According to SOGGA11, GeSiTi2Y2 [P4mm, No. 99] has a formation enthalpy of -0.8 eV/atom.

According to DFT (PBEsol), ZrGe [Cmcm] (on the lattice of ZrSi) has a lowest optical-branch frequency at the BZ center (negative for an imaginary mode) of 111.4 cm⁻¹.

At the WC level, Cl5Na2Sc [P4/mmm, No. 123] shows a lowest optical-branch frequency at the BZ center (negative for an imaginary mode) of -84.85 cm⁻¹.

According to hybrid DFT (HSE06), SiTi [Cmcm, No. 63] has an average DOS within approximately ±0.2 eV of the Fermi level of 0.261 states/eV per atom and an average band velocity magnitude at E_F of 3.926 10⁵ m/s.

According to DFT (PBEsol), Al2Ti [Cmcm, No. 63] (remark: doubtful) has an intraband plasma frequency ω_p (isotropic average) of 3.643 eV and a ρ × λ (directional average) of 13.42 10⁻¹⁶ Ω m².

At the optB86b-vdW level, Se4VZr [C2/m, No. 12] shows a computed bandgap energy of 0.0 eV.

According to r2SCAN+D3(BJ)-ATM, Cs2Se4TaTl [I-42m, No. 121] has a formation enthalpy of -1.1 eV/atom.

According to mBEEF, Hf4GeSn3 [P-43m] has a formation enthalpy of 0.7 eV/atom.

At the HISS level, C4V3W [Pmm2, No. 25] shows a computed bandgap energy of 0.0 eV.

At the vdW-DF3-opt2 level, layered perovskite F4MgRb2 (remark: without LO-TO splitting) shows an ω_max(Γ) of 420 cm⁻¹.

According to DFT (r2SCAN), Au2HgS3SeSi [Cm, No. 8] has an effective mass of electrons of 0.40 m₀.

At the DFT (r2SCAN) level, AgBaCaZn [Amm2, No. 38] shows an average DOS within approximately ±0.2 eV of the Fermi level of 0.684 states/eV per atom, an average band velocity magnitude at E_F of 4.182 10⁵ m/s, an intraband plasma frequency ω_p (isotropic average) of 3.545 eV and a ρ × λ (directional average) of 21.90 10⁻¹⁶ Ω m².

According to r2SCAN+D4, HgSTe4Zn4 [R3m, No. 160] has a V/N of 28 Å3/atom.

According to r2SCAN+SOC, AgAuRhY [Pmmm, No. 47] has an average DOS within approximately ±0.2 eV of the Fermi level of 0.113 states/eV per atom.

According to MACE-MPA-0 (machine-learned potential), CSiW2 [Pmn21, No. 31] has a V/N of 13 Å3/atom.

According to r2SCAN+rVV10, AuFe4Nb [F-43m, No. 216] (on the lattice of ZrFe4Au) has a total magnetic moment per atom of 1.5 μB per atom.

At the hybrid DFT (HSE06) level, Sc2ZrInO [P4/mmm] shows a V/N of 18 Å3/atom.

At the r2SCAN+D3(BJ) level, ordered GaTe0.5S0.5 [R3m, No. 160] shows a cell parameter a of 3.852 Å, a c-axis lattice parameter of 24.14 Å, a mass per unit volume of 4.804 g cm⁻³, an average nearest-neighbour interatomic distance of 2.463 Å, a minimum first-shell coordination distance d_min of S of 2.417 Å and a distance from S to its farthest first-shell neighbor of 2.417 Å.

According to hybrid DFT (HSE06), AgInTe2 [I-42d, No. 122] (+2.25% uniaxial strain along [110], other dimensions held) has an average nearest-neighbour interatomic distance of 2.825 Å, a minimum first-shell coordination distance d_min of Ag of 2.831 Å and a distance from Ag to its farthest first-shell neighbor of 2.846 Å.

At the revM06 level, LiAgSO4 [I-4] shows a computed bandgap energy of 6.6 eV.

At the optB88-vdW level, Al6AsP2Sb3 [P3m1, No. 156] (-3% biaxial strain in the (11-20) plane) (remark: doubtful: the gap is so narrow that the bands may be crossed or inverted) shows a computed bandgap energy of 0.0 eV.

At the DFT-LDA level, ZrTi3S8 [R-3m] (remark: without LO-TO splitting) shows an ω_max(Γ) of 378 cm⁻¹.

At the DFT (PBEsol) level, CuRh2W [Pmmm, No. 47] shows a resistivity ρ at 300 K of 11 uOhm cm.

At the DFT-LDA level, rock salt CZr [Fm-3m, No. 225] (-1% uniaxial strain along [111]) shows an average DOS within approximately ±0.2 eV of the Fermi level of 0.155 states/eV per atom and an average band velocity magnitude at E_F of 5.425 10⁵ m/s.

According to PET-OMAD-S (machine-learned potential), AgAlSe2SiTe2 [C2, No. 5] has a bulk modulus B_0 of 33 GPa.

At the DFT (PBEsol) level, MnTa2 [I4/mmm, No. 139] shows an average DOS within approximately ±0.2 eV of the Fermi level of 0.397 states/eV per atom, an average band velocity magnitude at E_F of 6.125 10⁵ m/s, a Hill-averaged shear modulus G_H of 102.0 GPa, a VRH-averaged elastic modulus E of 268.0 GPa, a c11 of 422.8 GPa and a c12 of 135.3 GPa.

At the PET-OMat-S (machine-learned potential) level, Hf2NiRu3 [R-3m, No. 166] shows a bulk modulus B_0 of 208 GPa.

At the DFT (r2SCAN) level, F6PTl [R-3m, No. 166] shows a lowest optical-branch frequency at the BZ center (negative for an imaginary mode) of -41.95 cm⁻¹, an average high-frequency dielectric constant of 2.224, a directionally averaged long-wavelength refractive index of 1.491 and an optical birefringence (extraordinary minus ordinary) of 0.028.

At the hybrid DFT (HSE06) level, Pb2Ge3C [Cm] shows a formation enthalpy of 0.6 eV/atom.

At the WC+SOC level, RuTaTi2 [P4/mmm, No. 123] shows an average DOS within approximately ±0.2 eV of the Fermi level of 0.887 states/eV per atom and an average band velocity magnitude at E_F of 3.717 10⁵ m/s.

At the r2SCAN+SOC level, Y2IrSi [Amm2] (+1% uniaxial strain along [001]) shows an average DOS within approximately ±0.2 eV of the Fermi level of 0.610 states/eV per atom, an average band velocity magnitude at E_F of 3.141 10⁵ m/s, a total energy per atom referenced to zero strain of 0.541 meV atom⁻¹ and an axial stress under uniaxial loading (tensile positive) of 0.708 GPa.

According to DFT-LDA, Br6MoNa2 [R-3, No. 148] (-4.5% uniaxial strain along [11-20], other dimensions held) has an average DOS within approximately ±0.2 eV of the Fermi level of 0.591 states/eV per atom, a spin polarization around the Fermi energy of 100 % and a maximum atom-resolved spin moment of 1.662 μ_B.